DFT results

According to HSE06 hybrid DFT, a W interstitial (Wᵢ) in gallium arsenide (net charge +2, S = 1 spin state, roughly trigonal (C_3v)) has a net unpaired spin on all arsenic atoms combined of 0.43 electrons, a net unpaired spin on all gallium atoms combined of 0.13 electrons and a net unpaired spin on all tungsten atoms combined of 1.45 electrons.